First-principles data

Formula & Symmetry & Method & ΔHf [eV/atom] & lab value \\
\hline
Y3Ga5Si & P-62m & r2SCAN & -0.8 & - \\
OsGaAs & C2/m & r2SCAN+rVV10 & -0.1 & - \\
HfTeS & P2/m & r2SCAN+rVV10 & -1.4 & - \\
LiSnB6 & Cmce & r2SCAN+rVV10 & -0.1 & - \\
Ti4SiC3 MAX phase & - & r2SCAN & -0.9 & - \\
ordered YTe0.25Se0.75 & I4/mmm & r2SCAN+rVV10 & -1.9 & - \\
FeZn3 & Pm-3m & r2SCAN & 0.0 & - \\
Lu2O2Te & P-3m1 & r2SCAN & -3.1 & - \\
orthorhombic cadmium tin nitride & - & r2SCAN+rVV10 & 0.1 & - \\
Bi9Te & R3m & r2SCAN+rVV10 & 0.0 & - \\
ordered Cs0.5K0.5I & P4/mmm & r2SCAN & -1.7 & - \\
Ba2InHO3 & P4/nmm & HSE06 & -1.9 & - \\
ZnGaAl & P3m1 & r2SCAN & 0.1 & - \\
Al2BC & P3m1 & r2SCAN & 0.1 & - \\
MnTiGeO5 & Pnnm & r2SCAN+U & -2.4 & - \\
CuP2 & P21/c & r2SCAN & -0.2 & formation enthalpy -29 kcal/mol (298 K) \\
C12H14BN & P1 & r2SCAN+D4 & 0.0 & - \\
CrFe3Si2 & P-3m1 & r2SCAN & -0.2 & - \\
VB4 & Immm & r2SCAN & -0.3 & - \\
GaGe2 & Pmma & r2SCAN & 0.1 & - \\
Fe5Ga10Ge & P2/m & r2SCAN & 0.0 & - \\
MgZr3N4 & Pm-3m & PBEsol & -1.8 & - \\
CdVO3 & P-1 & r2SCAN+U & -2.0 & - \\
Ca2Cu9Zn8 & R-3m & r2SCAN & -0.2 & - \\